Crystal, Symmetry, Theory, Density [g/cm³], Energy above competing phases [meV/atom], States at Fermi level [per eV per atom]
Rh₃CoO₆, R-3m, r2SCAN+U, 7.13, 24, 0.09